DFT results

DFT-LDA run on zirconium platinum sulfide (ZrPtS4) [P2/m] finished: calculated band-gap energy = 0.44 eV
DFT-LDA run on Bi3SbSe3Te3 [Cm], +3% equibiaxial strain in (001), other strain components zero (remark: doubtful: the gap is so narrow that the bands may be crossed or inverted) finished: calculated band-gap energy = 0.06 eV
PW91 run on Cu2WS2Se2, atomically thin sheet finished: conduction-band effective mass = 1.13 m_0
GGA-PBE run on LaIr3Ge2 [P6/mmm] finished: volume = 18.2 Å³ per atom
vdW-DF2 run on cobalt chromium germanide (CoCrGe2) [P2_1], -3% [001] uniaxial strain, lateral dimensions fixed finished: D(E) averaged from about 0.2 eV below to about 0.2 eV above E_F = 0.700 states/eV per atom, spin polarization around the Fermi energy = -12.50 %, maximum spin magnetic moment on a single atom = 0.865 μ_B
BLYP run on cobalt nickel germanide (CoNiGe) [P3m1] (remark: doubtful: it includes the strain energy of another functional's geometry) finished: E_f = 0.06 eV per atom
GGA-PBE run on Ta2NbSi6 [C222] finished: volume = 14.7 Å³ per atom
MACE-MPA-0 (machine-learned potential) run on Ag2TiWS6 [R3] finished: E_f = -0.41 eV per atom